Within r2SCAN with HSE06 band edges, interstitial H in ScVO2(SeO3)2 [P21/c] (in the growth that favours it most) is found to have a formation energy with the Fermi level at midgap of 0.46 eV. The (110) surface of UCu$_{4}$Ag [F$\bar{4}$3m, #216] (top layer UCu$_{2}$Ag, then 2 Cu) was studied in r2SCAN meta-GGA, where its vacuum work function equals 3.02 eV. O on As's site in Ca3AsCl3 [Pm-3m] (in the growth that favours it most) was studied in r2SCAN+rVV10 with HSE06 band edges, where its formation energy with the Fermi level at midgap equals 1.25 eV. SbAs [C2/m, #12] was studied in r2SCAN+rVV10, where its electron affinity of the monolayer equals 3.78 eV, its layer thickness between outermost atomic planes equals 2.76 angstrom, its interlayer distance in the bulk crystal equals 5.87 angstrom and its shortest interlayer contact equals 3.76 angstrom. The (1110) surface of MgCd$_{4}$Te$_{5}$ [I$\bar{4}$m2, #119] (top layer MgCd$_{4}$Te$_{5}$, then MgCd$_{4}$Te$_{5}$) was studied in r2SCAN+rVV10, where its isotropic part of the surface stress tensor (positive for tension) equals 0.2 N/m. Within r2SCAN with HSE06 band edges, Sb$_{\mathrm{Sn}}$ in SrSnO$_{3}$ [Cmcm, #63] (remark: further charges may be stable) is found to have a number of unpaired spins in charge state +1 of 0.00 and a number of unpaired spins in charge state 0 of 1. Within r2SCAN meta-GGA, the (011) surface of ScTi$_{2}$N$_{3}$ [Immm, #71] (top layer N, then Ti, N and Ti) is found to have a vacuum work function of 4.33 eV. Within HSE06 hybrid DFT, Al on Zn's site in Cd2ZnTe2Se [Cmc21] is found to have a charge-state transition level (1+/0) referenced to the VBM of 1.73 eV and a charge-state transition level (1+/0) under the CBM of 0.01 eV. Interstitial Mn in anatase TiO2 [I41/amd] was studied in r2SCAN with HSE06 band edges (remark: further charges may be stable), where its emission FWHM at room temperature for electron capture in charge state +4 equals 0.70 eV. The (112) surface of W$_{2}$CoB$_{2}$ [Immm, #71] (top layer B, then W) was studied in r2SCAN meta-GGA, where its isotropic part of the surface stress tensor (positive for tension) equals 4.9 N/m. Within r2SCAN meta-GGA, the (100) surface of BaZrO$_{3}$ [I4/mcm, #140] (top layer O, then BaZrO, from the bulk band edges) is found to have an electron affinity of 2.54 eV. Within r2SCAN+rVV10, the (110) surface of Ga$_{7}$AlSb$_{8}$ [F$\bar{4}$3m, #216] (top layer Ga$_{3}$AlSb$_{4}$, then Ga$_{4}$Sb$_{4}$, from the bulk band edges) is found to have an ionization potential of 4.71 eV.